Simulation summary

Crystal; Symmetry; System; Method; Remark; Result
YHo2Cs3Se6; C2/m; -; DFT (PBEsol); "not the ground state; doubtful: the cells may be in different spin or electronic states, so their differences needn't come from the stated change"; calculated band gap 0.18 eV
Hf2RhNiCu2Al2; P-4m2; neutral nickel vacancy, supercell size: 32 atoms; r2SCAN-L; -; density of states within about 0.4 eV of the Fermi level 0.531 states/eV per atom
RhCo2Al4; R-3m; -; r2SCAN+rVV10; -; density of states within about 0.4 eV of the Fermi level 0.560 states/eV per atom
AuInSn; Cm; neutral Sn interstitial, 36-atom cell; r2SCAN+rVV10; -; density of states within about 0.4 eV of the Fermi level 0.325 states/eV per atom
MgPt8; I4/mmm; silver incorporated on the platinum sublattice (next to 1 Mg and 11 Pt), 1 in every 24 substituted; r2SCAN+rVV10; doubtful: it includes the strain energy of another functional's geometry; substitution energy 0.49 eV
GaAlBi2 (11-20); R3m; thickness t = 11.2 Å; HISS; -; ionization energy 4.66 eV
La2Rh3PtP4; C222; iron incorporated on the rhodium sublattice (4-fold site), 1 in every 9 substituted; DFT (PBEsol); -; substitution energy 0.54 eV
Sn2Si7C; R3m; -; DFT (PBEsol); -; "density of states within about 0.2 eV of the Fermi level 0.119 states/eV per atom; shear modulus (Hill average) 48.41 GPa; Young's modulus (Hill average) 122.3 GPa; elastic constant C11 153.4 GPa; elastic constant C12 49.20 GPa; elastic constant C13 46.76 GPa"
Mg2Cd4SeTe5; Pmm2; neutral tellurium vacancy (site 4 of 5), 24-atom cell, chemical potentials of the pure elements; r2SCAN+rVV10; -; defect formation energy 3.06 eV
SrNiAgGe (100); P4/nmm; thickness t = 4.0 Å; DFT-LDA; -; calculated band gap 0.00 eV
Pd2AsSe (001); P21/c; thickness t = 11.4 Å; DFT (PBEsol); -; density of states within about 0.2 eV of the Fermi level 0.488 states/eV per atom
In2Ga3Al2N7; Cm; -; DFT-LDA; -; "calculated widest gap near the Fermi level 1.334 eV; calculated gap between filled and empty levels 1.334 eV"